A surface Ni atom (bonded to 4 Si, and to S of the adsorbate; level with the adsorbate-free surface's top heavy atom) beside adsorbed atomic S on bare Pnma-NiSi(010) (shortest cell edge along b) (at a coverage of 0.89/nm²) was studied in r2SCAN+rVV10 (remark: the thin slab distorts; the surface is metastable, as it has a lower form; a bond of the surface opens), where its length of the shortest nickel–silicon bond equals 2.26 Å, its distance from Ni to its farthest bonded Si neighbor equals 2.29 Å and its length of the Ni-S bond to the adsorbed species equals 2.35 Å.